First-principles data

- atomic H adsorbed on hydroxylated tetragonal SrTiO3(001), SrO-ended, with 3.3 OH that bridge two Sr and 3.3 lattice OH per nm², coverage 0.83 per nm²: r2SCAN+rVV10 (remark: the program warned about an electronic state; a self-trapped state could be lower; the gap nearly closes, so it's sensitive to the cell and method; the real surface's reconstruction is left out; the surface is metastable, as it has a lower form) nonlocal dispersion term of the adsorption energy -0.03 eV, zero-point energy change on adsorption 0.32 eV, highest harmonic wavenumber of the adsorbate 3168 cm-1
- bare Ru(0001) surface, reaction [C6H6N]* + Hf(MeCp)2Me(OMe) → Me* + [C6H6N]Hf(MeCp)2(OMe)* (Hf(MeCp)2Me(OMe) = methoxo(methyl)bis(methylcyclopentadienyl)hafnium) at a full inhibitor layer of aniline (bound by aniline → C6H6N* + ½ H2; 1.9 per nm²), 1.57 nm² of surface per supercell: r2SCAN+rVV10 reacting Hf-N distance at the transition state 2.88 Å, reacting Hf-C distance at the transition state 2.61 Å, reacting C-Ru distance at the transition state 2.21 Å
- *CHCO → *CHC + *O over Ir(111): harmonic transition-state theory on optB88-vdW//rev-vdW-DF2 (remark: the same calculation in rev-vdW-DF2 missed its lab check on barriers) log10 of the forward rate constant in s⁻¹ (200 °C) -8.6, log10 of the forward rate constant in s⁻¹ (300 °C) -4.9, log10 of the forward rate constant in s⁻¹ (400 °C) -2.3, log10 of the backward rate constant in s⁻¹ (300 °C, per site at unit coverages) 1.5
- a vacancy of W in amorphous Ni55W45, mean over sites: r²SCAN (remark: not checked against measurements; a learned potential made the glass; only 1 site gave a value; sites were chosen for an easy hop of the host's atom) barrier for a neighbouring W atom to hop in 0.96 eV
- H at the Ru(0001)/N-terminated WC-type TaN(0001) coincidence interface, 1.01 nm² of interface per solute atom, surface cell ratio 16:13, relative rotation 13.9°, residual TaN strain 2.2% / 2.2%: RPBE (remark: the same calculation in r2SCAN missed its lab check; an idealized interface, with no sites tried inside the TaN; the fracture surfaces are metastable) Rice-Wang change in the work of separation per solute atom (negative if embrittling) (solute on the TaN fracture surface) -1.45 eV
- amorphous Si3N4 film surface with NH2 and NH site densities of 4.3 and 4.3 nm⁻², respectively, reaction [C2H3O2]* + Ru(acac)3 → acac* + [C2H3O2]Ru(acac)2 (Ru(acac)3 = tris(acetylacetonato)ruthenium) at a full inhibitor layer of acetic acid (bound by AcOH + NH2* → C2H3O2* + NH3; 4.3 per nm²), 1.16 nm² surface unit cell, gas-phase pressure of 10 Pa: transition-state theory on rev-vdW-DF2//r2SCAN+rVV10 (remark: not checked against measurements; crowded by its periodic images; from a constrained structure, not a true saddle; its edge-sharing tetrahedra may be unusually reactive; one patch of a glass that a learned potential made; the final products' energy is unknown; the slab has a lower form; with estimated vibrations) log10 of the net rate per site in s⁻¹, ignoring competing reactions (150 °C) -44.8, log10 of the net rate per site in s⁻¹, ignoring competing reactions (250 °C) -36.9, log10 of the net rate per site in s⁻¹, ignoring competing reactions (350 °C) -31.6
- the gas-phase dissociative electron attachment e⁻ + ZnH(CF3) → Zn(CF3) + H⁻: ωB97M-V//ωB97X-D3(BJ) (remark: not checked against measurements) thermochemical threshold energy at 0 K 2.62 eV
- sinoite (Si2N2O), diffusion of interstitial Li, path: the lowest for long-range travel along one line, charge +1: PBEsol (remark: not checked against measurements) lowest principal value of the saddle's elastic dipole less the ground state's orientation average (positive if it expands the crystal) 1.8 eV, middle principal value of the saddle's elastic dipole less the ground state's orientation average (positive if it expands the crystal) 4.3 eV, highest principal value of the saddle's elastic dipole less the ground state's orientation average (positive if it expands the crystal) 6.7 eV